Computed values

DFT-HSE06 gives SrLi2Ni (space group #63) an elastic Debye temperature of 258.3 K.
DFT-HSE06 gives Mg2Hg4SSe5 (space group #156) (-2% biaxial strain in the (0001) plane) a calculated smallest direct gap of 0.426 eV.
DFT-PBEsol gives MgCd2Hg2Te5 (space group Imm2) (+4.5% biaxial strain in the (001) plane) (remark: doubtful: the gap is so narrow that the bands may be crossed or inverted) a calculated band gap of 0.0 eV.
r2SCAN+rVV10 gives CdGeCl4 (space group C2/m) a bulk modulus of 22 GPa.
PBE0 gives orthorhombic WSnO4 (+3.6% shear strain between [010] and [001]) a calculated band gap of 2.8 eV. As measured, unstrained WSnO4 (α, orthorhombic, Pnna) has a band gap of 1.7 eV.
DFT-r2SCAN gives FePt2Ni (space group P4/mmm) (+1.5% biaxial strain in the (001) plane, other dimensions held) a magnetic moment of 1.3 μB/atom.
DFT-HSE06 predicts that ordered In0.1Ga0.1Al0.8As0.4P0.6 (space group #6) (+1.5% biaxial strain in the (001) plane) has a lattice constant a of 6.956 Å, a lattice constant b of 4.011 Å, a lattice constant c of 16.18 Å, a density of 3.294 g/cm³, a mean distance to the nearest neighbour of 2.407 Å and a shortest distance from Al to its first shell of neighbours of 2.353 Å.
DFT-r2SCAN gives CaRhCoP2 (space group #119) (at 12 GPa) a lattice constant a of 3.858 Å, a lattice constant c of 9.300 Å, a density of 6.330 g/cm³, a mean distance to the nearest neighbour of 2.392 Å, a shortest distance from Co to its first shell of neighbours of 2.277 Å and a longest distance from Co to its first shell of neighbours of 2.277 Å.
DFT-PBEsol gives BaLaFeTaO6 (space group #82) (-2.4% uniaxial strain along [100]) a density of states within about 0.2 eV of the Fermi level of 0.388 states/eV per atom, a spin polarisation near the Fermi level of -100 %, a largest spin moment on one atom of 3.559 μB, an energy relative to the unstrained cell of 4.162 meV/atom and a uniaxial stress, positive in tension of -4.171 GPa.
PET-OMat-S (machine-learned potential) predicts that ordered Mg0.25Cd0.5Hg0.25Te (space group #156) has a shear modulus (Hill average) of 12.62 GPa, a Young's modulus (Hill average) of 33.56 GPa, an elastic constant C11 of 51.78 GPa, an elastic constant C12 of 27.68 GPa, an elastic constant C13 of 19.88 GPa and an elastic constant C33 of 57.14 GPa.
DFT-PBEsol gives Mn2Zr2CGe2 (space group #139) (remark: without LO-TO splitting) a highest zone-center phonon of 646 cm-1.
PET-OMat-S+D3(BJ) (machine-learned potential) gives La2SnBr2 (space group R-3m) (+2% biaxial strain in the (0001) plane) an energy relative to the unstrained cell of 4.327 meV/atom and a mean in-plane stress, positive in tension of 1.016 GPa.
DFT-r2SCAN predicts that Sr5PbSe6 (space group P-31m) has a formation energy of -2.0 eV/atom.
DFT-PBEsol predicts that TaW5Re (space group #42) has a lowest optical phonon at the zone centre (negative if imaginary) of 52.53 cm⁻¹.
PET-MAD-S 1.6+D3(BJ) (machine-learned potential) gives Ar (space group #225) (at 2 GPa) an enthalpy relative to the bcc structure of -12.15 meV/atom.
MACE-MPA-0 (machine-learned potential) gives HfRh4Cu2Si (space group P4/mmm) (remark: without LO-TO splitting) a highest zone-center phonon of 287 cm-1.
DFT-r2SCAN predicts that Y5Ti3N8 (space group #166) (C2/m order with 50% unlike pairs) has a density of states within about 0.4 eV of the Fermi level of 0.278 states/eV per atom and an energy relative to the R-3m order of 0.000 meV/atom.
PET-OMAD-S (machine-learned potential) predicts that Cs2CuBrCl6 (space group I4/mmm) has a formation energy of -1.1 eV/atom.
SCAN gives Ag2CuSiO4 (space group #82) a density of states within about 0.2 eV of the Fermi level of 0.575 states/eV per atom, a spin polarisation near the Fermi level of -99.33 % and a largest spin moment on one atom of 0.579 μB.
MACE-MPA-0 (machine-learned potential) gives Y5C (space group #166) a formation energy of -0.1 eV/atom.
DFT-PBEsol gives BaAl2In2O7 (space group #176) (at 4.5 GPa) an electron effective mass of 0.36 m_e.
mBEEF gives Ta2Nb5 (space group #12) a volume of 17 Å³/atom.
DFT-HSE06 gives Mg2NiAg (space group #225) a lowest optical phonon at the zone centre (negative if imaginary) of 98.40 cm⁻¹.
DFT-PBEsol predicts that Hf4NbN4 (space group #87) (at 5 GPa) has a density of states within about 0.2 eV of the Fermi level of 0.316 states/eV per atom.